Computed values

crystal  space group  system  functional  result
KAg3S2  P-3m1  element: K  a learned potential, harmonic, on a structure that the potential relaxed and DFT didn't  frequency of the softest zone-centre optic mode with a machine-learning interatomic potential (negative when imaginary) 49 1/cm; MLIP highest zone-center phonon frequency without the non-analytical correction 365 1/cm; lowest phonon frequency at cell-doubling wavevectors from a machine-learning potential (negative if imaginary) 21 1/cm; most negative phonon frequency (MLIP, 0 if no imaginary modes) 0 1/cm; maximum phonon frequency (machine-learning potential) 377 1/cm; mean phonon frequency ⟨ω⟩ (MLIP) 142 1/cm
CaTc2P2  I4/mmm  -  PET-OMat, harmonic (on a structure that the potential relaxed and DFT didn't)  frequency of the softest zone-centre optic mode with a machine-learning interatomic potential (negative when imaginary) 155 1/cm; MLIP highest zone-center phonon frequency without the non-analytical correction 366 1/cm; lowest phonon frequency at cell-doubling wavevectors from a machine-learning potential (negative if imaginary) 78 1/cm; most negative phonon frequency (MLIP, 0 if no imaginary modes) 0 1/cm; maximum phonon frequency (machine-learning potential) 378 1/cm; mean phonon frequency ⟨ω⟩ (MLIP) 233 1/cm
Ba2LaI2Br5  P2_1/m  -  a learned potential, harmonic, on a structure that the potential relaxed and DFT didn't  frequency of the softest zone-centre optic mode with a machine-learning interatomic potential (negative when imaginary) 22 1/cm; MLIP highest zone-center phonon frequency without the non-analytical correction 172 1/cm; lowest phonon frequency at cell-doubling wavevectors from a machine-learning potential (negative if imaginary) -30 1/cm; most negative phonon frequency (MLIP, 0 if no imaginary modes) -30 1/cm; maximum phonon frequency (machine-learning potential) 179 1/cm
CsTa(PO4)2  P21/m  -  a learned potential, harmonic, on a structure that the potential relaxed and DFT didn't  frequency of the softest zone-centre optic mode with a machine-learning interatomic potential (negative when imaginary) 31 1/cm; MLIP highest zone-center phonon frequency without the non-analytical correction 1283 1/cm; lowest phonon frequency at cell-doubling wavevectors from a machine-learning potential (negative if imaginary) 13 1/cm; most negative phonon frequency (MLIP, 0 if no imaginary modes) 0 1/cm; maximum phonon frequency (machine-learning potential) 1314 1/cm; mean phonon frequency ⟨ω⟩ (MLIP) 473 1/cm
trisodium vanadate  P-43n  -  a learned potential, harmonic, on a structure that the potential relaxed and DFT didn't  frequency of the softest zone-centre optic mode with a machine-learning interatomic potential (negative when imaginary) -49 1/cm; MLIP highest zone-center phonon frequency without the non-analytical correction 848 1/cm; lowest phonon frequency at cell-doubling wavevectors from a machine-learning potential (negative if imaginary) 21 1/cm; most negative phonon frequency (MLIP, 0 if no imaginary modes) -49 1/cm; maximum phonon frequency (machine-learning potential) 903 1/cm
GeIr2OsSe5  Pca21  element: Ge  a learned potential, harmonic, on a structure that the potential relaxed and DFT didn't  frequency of the softest zone-centre optic mode with a machine-learning interatomic potential (negative when imaginary) 51 1/cm; MLIP highest zone-center phonon frequency without the non-analytical correction 282 1/cm; lowest phonon frequency at cell-doubling wavevectors from a machine-learning potential (negative if imaginary) 26 1/cm; most negative phonon frequency (MLIP, 0 if no imaginary modes) 0 1/cm; maximum phonon frequency (machine-learning potential) 286 1/cm; mean phonon frequency ⟨ω⟩ (MLIP) 198 1/cm
lithium aluminum tetrafluoride  P2_1/c  -  a learned potential, harmonic, on a structure that the potential relaxed and DFT didn't  frequency of the softest zone-centre optic mode with a machine-learning interatomic potential (negative when imaginary) 92 1/cm; MLIP highest zone-center phonon frequency without the non-analytical correction 729 1/cm; lowest phonon frequency at cell-doubling wavevectors from a machine-learning potential (negative if imaginary) 85 1/cm; most negative phonon frequency (MLIP, 0 if no imaginary modes) 0 1/cm; maximum phonon frequency (machine-learning potential) 833 1/cm; mean phonon frequency ⟨ω⟩ (MLIP) 370 1/cm
LaNi5H3  P6mm  element: H  PET-OMat, harmonic (on a structure that the potential relaxed and DFT didn't)  frequency of the softest zone-centre optic mode with a machine-learning interatomic potential (negative when imaginary) 62 1/cm; MLIP highest zone-center phonon frequency without the non-analytical correction 1535 1/cm; lowest phonon frequency at cell-doubling wavevectors from a machine-learning potential (negative if imaginary) 37 1/cm; most negative phonon frequency (MLIP, 0 if no imaginary modes) 0 1/cm; maximum phonon frequency (machine-learning potential) 1541 1/cm; mean phonon frequency ⟨ω⟩ (MLIP) 454 1/cm
RbCdP  P63/mmc  -  a learned potential, harmonic, on a structure that the potential relaxed and DFT didn't  frequency of the softest zone-centre optic mode with a machine-learning interatomic potential (negative when imaginary) 49 1/cm; MLIP highest zone-center phonon frequency without the non-analytical correction 283 1/cm; lowest phonon frequency at cell-doubling wavevectors from a machine-learning potential (negative if imaginary) 30 1/cm; most negative phonon frequency (MLIP, 0 if no imaginary modes) 0 1/cm; maximum phonon frequency (machine-learning potential) 333 1/cm; mean phonon frequency ⟨ω⟩ (MLIP) 134 1/cm
SrMg5Sn3  P4/mmm  element: Sr  a learned potential, harmonic, on a structure that the potential relaxed and DFT didn't  frequency of the softest zone-centre optic mode with a machine-learning interatomic potential (negative when imaginary) 60 1/cm; MLIP highest zone-center phonon frequency without the non-analytical correction 267 1/cm; lowest phonon frequency at cell-doubling wavevectors from a machine-learning potential (negative if imaginary) 24 1/cm; most negative phonon frequency (MLIP, 0 if no imaginary modes) 0 1/cm; maximum phonon frequency (machine-learning potential) 291 1/cm; mean phonon frequency ⟨ω⟩ (MLIP) 140 1/cm
Pd4Be3Al  P4/mmm  element: Be  a learned potential, harmonic, on a structure that the potential relaxed and DFT didn't  frequency of the softest zone-centre optic mode with a machine-learning interatomic potential (negative when imaginary) 74 1/cm; MLIP highest zone-center phonon frequency without the non-analytical correction 455 1/cm; lowest phonon frequency at cell-doubling wavevectors from a machine-learning potential (negative if imaginary) 42 1/cm; most negative phonon frequency (MLIP, 0 if no imaginary modes) 0 1/cm; maximum phonon frequency (machine-learning potential) 455 1/cm; mean phonon frequency ⟨ω⟩ (MLIP) 250 1/cm
RbBaAs  F-43m  element: Ba  PET-OMat, harmonic (on a structure that the potential relaxed and DFT didn't)  frequency of the softest zone-centre optic mode with a machine-learning interatomic potential (negative when imaginary) 80 1/cm; MLIP highest zone-center phonon frequency without the non-analytical correction 106 1/cm; lowest phonon frequency at cell-doubling wavevectors from a machine-learning potential (negative if imaginary) 43 1/cm; most negative phonon frequency (MLIP, 0 if no imaginary modes) 0 1/cm; maximum phonon frequency (machine-learning potential) 136 1/cm; mean phonon frequency ⟨ω⟩ (MLIP) 78 1/cm
ThRu2  Fd-3m  -  PET-MAD, harmonic, on a structure that the potential relaxed and DFT didn't  frequency of the softest zone-centre optic mode with a machine-learning interatomic potential (negative when imaginary) 39 1/cm; MLIP highest zone-center phonon frequency without the non-analytical correction 218 1/cm; lowest phonon frequency at cell-doubling wavevectors from a machine-learning potential (negative if imaginary) 29 1/cm; most negative phonon frequency (MLIP, 0 if no imaginary modes) 0 1/cm; maximum phonon frequency (machine-learning potential) 223 1/cm; mean phonon frequency ⟨ω⟩ (MLIP) 108 1/cm
LaTc2Ga2N  P4/mmm  at: A  a learned potential, harmonic, on a structure that the potential relaxed and DFT didn't  frequency of the softest zone-centre optic mode with a machine-learning interatomic potential (negative when imaginary) 113 1/cm; MLIP highest zone-center phonon frequency without the non-analytical correction 403 1/cm; lowest phonon frequency at cell-doubling wavevectors from a machine-learning potential (negative if imaginary) -180 1/cm; most negative phonon frequency (MLIP, 0 if no imaginary modes) -180 1/cm; maximum phonon frequency (machine-learning potential) 611 1/cm; minimum A-point phonon frequency (MLIP, imaginary modes given as negative) -180 1/cm
ScPd2Ga  Fm-3m  -  a learned potential, harmonic, on a structure that the potential relaxed and DFT didn't  frequency of the softest zone-centre optic mode with a machine-learning interatomic potential (negative when imaginary) 99 1/cm; MLIP highest zone-center phonon frequency without the non-analytical correction 246 1/cm; lowest phonon frequency at cell-doubling wavevectors from a machine-learning potential (negative if imaginary) 37 1/cm; most negative phonon frequency (MLIP, 0 if no imaginary modes) -10 1/cm; maximum phonon frequency (machine-learning potential) 262 1/cm
BaCd2Tl2  I4/mmm  element: Ba  PET-MAD, harmonic (on a structure that the potential relaxed and DFT didn't)  frequency of the softest zone-centre optic mode with a machine-learning interatomic potential (negative when imaginary) 32 1/cm; MLIP highest zone-center phonon frequency without the non-analytical correction 141 1/cm; lowest phonon frequency at cell-doubling wavevectors from a machine-learning potential (negative if imaginary) 9 1/cm; maximum phonon frequency (machine-learning potential) 148 1/cm; mean phonon frequency ⟨ω⟩ (MLIP) 67 1/cm; MLIP ratio of the top to the bottom of the first phonon gap (1 if gapless) 1.31
RbNaB2F8  R-3m  element: Na  a learned potential, harmonic, on a structure that the potential relaxed and DFT didn't  frequency of the softest zone-centre optic mode with a machine-learning interatomic potential (negative when imaginary) 56 1/cm; MLIP highest zone-center phonon frequency without the non-analytical correction 1133 1/cm; lowest phonon frequency at cell-doubling wavevectors from a machine-learning potential (negative if imaginary) 23 1/cm; most negative phonon frequency (MLIP, 0 if no imaginary modes) 0 1/cm; maximum phonon frequency (machine-learning potential) 1222 1/cm; mean phonon frequency ⟨ω⟩ (MLIP) 412 1/cm
TiNb8Ga  R3m  -  a learned potential, harmonic, on a structure that the potential relaxed and DFT didn't  frequency of the softest zone-centre optic mode with a machine-learning interatomic potential (negative when imaginary) 74 1/cm; MLIP highest zone-center phonon frequency without the non-analytical correction 231 1/cm; lowest phonon frequency at cell-doubling wavevectors from a machine-learning potential (negative if imaginary) 37 1/cm; most negative phonon frequency (MLIP, 0 if no imaginary modes) 0 1/cm; maximum phonon frequency (machine-learning potential) 233 1/cm; mean phonon frequency ⟨ω⟩ (MLIP) 158 1/cm
CsInSiTe4  P2  element: In  PET-OMAD, harmonic (on a structure that the potential relaxed and DFT didn't)  frequency of the softest zone-centre optic mode with a machine-learning interatomic potential (negative when imaginary) 38 1/cm; MLIP highest zone-center phonon frequency without the non-analytical correction 396 1/cm; lowest phonon frequency at cell-doubling wavevectors from a machine-learning potential (negative if imaginary) 18 1/cm; most negative phonon frequency (MLIP, 0 if no imaginary modes) 0 1/cm; maximum phonon frequency (machine-learning potential) 398 1/cm; mean phonon frequency ⟨ω⟩ (MLIP) 120 1/cm
Li4CaSeS2  R-3m  -  a learned potential, harmonic, on a structure that the potential relaxed and DFT didn't  frequency of the softest zone-centre optic mode with a machine-learning interatomic potential (negative when imaginary) 88 1/cm; MLIP highest zone-center phonon frequency without the non-analytical correction 446 1/cm; lowest phonon frequency at cell-doubling wavevectors from a machine-learning potential (negative if imaginary) 59 1/cm; most negative phonon frequency (MLIP, 0 if no imaginary modes) 0 1/cm; maximum phonon frequency (machine-learning potential) 480 1/cm; mean phonon frequency ⟨ω⟩ (MLIP) 264 1/cm
K2Nb4O11  R-3c  -  a learned potential, harmonic, on a structure that the potential relaxed and DFT didn't  frequency of the softest zone-centre optic mode with a machine-learning interatomic potential (negative when imaginary) -145 1/cm; MLIP highest zone-center phonon frequency without the non-analytical correction 907 1/cm; lowest phonon frequency at cell-doubling wavevectors from a machine-learning potential (negative if imaginary) -118 1/cm; most negative phonon frequency (MLIP, 0 if no imaginary modes) -145 1/cm; maximum phonon frequency (machine-learning potential) 928 1/cm
BiI2ClO6  P-1  -  a learned potential, harmonic, on a structure that the potential relaxed and DFT didn't  frequency of the softest zone-centre optic mode with a machine-learning interatomic potential (negative when imaginary) 30 1/cm; MLIP highest zone-center phonon frequency without the non-analytical correction 815 1/cm; lowest phonon frequency at cell-doubling wavevectors from a machine-learning potential (negative if imaginary) -22 1/cm; most negative phonon frequency (MLIP, 0 if no imaginary modes) -22 1/cm; maximum phonon frequency (machine-learning potential) 832 1/cm
CeRuN2  P4/mmm  -  a learned potential, harmonic, on a structure that the potential relaxed and DFT didn't  frequency of the softest zone-centre optic mode with a machine-learning interatomic potential (negative when imaginary) 138 1/cm; MLIP highest zone-center phonon frequency without the non-analytical correction 686 1/cm; lowest phonon frequency at cell-doubling wavevectors from a machine-learning potential (negative if imaginary) 58 1/cm; most negative phonon frequency (MLIP, 0 if no imaginary modes) 0 1/cm; maximum phonon frequency (machine-learning potential) 829 1/cm; mean phonon frequency ⟨ω⟩ (MLIP) 307 1/cm
MoO5H4  Pmn21  -  a learned potential, harmonic, on a structure that the potential relaxed and DFT didn't  frequency of the softest zone-centre optic mode with a machine-learning interatomic potential (negative when imaginary) -128 1/cm; MLIP highest zone-center phonon frequency without the non-analytical correction 3665 1/cm; lowest phonon frequency at cell-doubling wavevectors from a machine-learning potential (negative if imaginary) -115 1/cm; most negative phonon frequency (MLIP, 0 if no imaginary modes) -128 1/cm; maximum phonon frequency (machine-learning potential) 3665 1/cm